DFT results

When CaCu [P63/mmc] is calculated with r²SCAN+rVV10, the total magnetic moment per atom is 0.00 μB/atom.

When rhombohedral Hg₂TaVS₄ [R3m, no. 160] is calculated with DFT-PBEsol (remark: the magnetic order is undecided), the total magnetic moment per atom is 0.03 μB/atom.

We ran vdW-DF3-opt2 on rhombohedral Cd₂P₂Se₆ [R3̄, no. 148] and found that its total magnetic moment per atom is 0.00 μB/atom.

We ran optB86b-vdW on NbS2ICl [P-1] and found that its total magnetic moment per atom is 0.00 μB/atom.

We ran vdW-DF3-opt2 on rhombohedral Ag₂IrCl₆ [R3̄, no. 148] and found that its total magnetic moment per atom is 0.00 μB/atom.

We ran optB86b-vdW on rhombohedral TlSbO₃ [R3̄, no. 148] and found that its total magnetic moment per atom is 0.00 μB/atom.

We ran DFT-r2SCAN on KLi2In2As3 [P-4m2] and found that its total magnetic moment per atom is 0.00 μB/atom.

When cubic BiSbO₃ [F4̄3m, no. 216] is calculated with r²SCAN+rVV10, the total magnetic moment per atom is 0.00 μB/atom.

We ran DFT-PBEsol on orthorhombic YPdIn₂ [Cmcm, no. 63] and found that its total magnetic moment per atom is 0.00 μB/atom.

We ran DFT-r2SCAN on monoclinic AgAsS₂ [C2/c, no. 15] and found that its total magnetic moment per atom is 0.00 μB/atom.

We ran DFT-r2SCAN on tetragonal ReSiP [I4mm, no. 107] and found that its total magnetic moment per atom is 0.00 μB/atom.

When trigonal SrZn₂Sb₂ [P3̄m1, no. 164] is calculated with DFT-r2SCAN, the total magnetic moment per atom is 0.00 μB/atom.

We ran DFT-r2SCAN on orthorhombic Li₂Pt₂H₃ [Cmmm, no. 65] and found that its total magnetic moment per atom is 0.00 μB/atom.

When NaBaCuO3 [Cmcm] is calculated with r²SCAN+rVV10, the total magnetic moment per atom is 0.00 μB/atom.

We ran r²SCAN+rVV10 on tetragonal Rb₂TeI₂Br₄ [I4/m, no. 87] and found that its total magnetic moment per atom is 0.00 μB/atom.

We ran DFT-r2SCAN on orthorhombic TlAlO₂ [Pna2₁, no. 33] and found that its total magnetic moment per atom is 0.00 μB/atom.

We ran DFT-r2SCAN on tetragonal BaAl₂F₈ [I4̄2m, no. 121] and found that its total magnetic moment per atom is 0.00 μB/atom.

We ran rev-vdW-DF2 on tetragonal Sr₂CdCl₄F₂ [P4̄m2, no. 115] and found that its total magnetic moment per atom is 0.00 μB/atom.

We ran PBE+D3 on tetragonal Ba₂BiSbI₂ [P4̄m2, no. 115] and found that its total magnetic moment per atom is 0.00 μB/atom.

We ran DFT-r2SCAN on triclinic WMo₂Te₂O₁₅ [P1, no. 1] and found that its total magnetic moment per atom is 0.00 μB/atom.

When tetragonal AcSbO₄ [I4₁/a, no. 88] is calculated with DFT-r2SCAN, the total magnetic moment per atom is 0.00 μB/atom.

We ran DFT-PBEsol on tetragonal LaMg₄Pd₂Pt₂ [I4/mmm, no. 139] and found that its total magnetic moment per atom is 0.00 μB/atom.

When cubic MgSb₂Se₄ [Fd3̄m, no. 227] is calculated with r²SCAN+rVV10, the total magnetic moment per atom is 0.00 μB/atom.

We ran DFT-r2SCAN on tetragonal Er₄Mg₃Mo [I4/mmm, no. 139] (remark: 4f moments left out) and found that its total magnetic moment per atom is 0.00 μB/atom.